Computed values

When Ta on Ge's site in diamond-cubic Ge (Fd-3m) (at the measured lattice, charge -1, spin 1, about Td symmetry) is calculated with r2SCAN on HSE06 geometries, the total spin population on the Ge atoms is 0.62 electrons and the total spin population on the Ta atoms is 1.38 electrons.
When the ligand transfer F* + BCl3 → Cl* + BFCl2, which hands Cl to a top Li atom (originally bonded to 5 F) on LiF(100) (1.18 nm² cell) is calculated with rev-vdW-DF2//r2SCAN+rVV10 (remark: r2SCAN+rVV10 missed its lab check on barriers; a lower path may exist; a more strongly bound state lies off this path; the saddle may be that of another motion), the overall barrier including desorption (largest rise from any state to a later one) is 0.48 eV.